With PET-OMAD-S (machine-learned potential), we obtain for ordered In$_{0.8}$Al$_{0.2}$As$_{0.2}$Sb$_{0.8}$ [R3m] a bulk modulus of 46 GPa.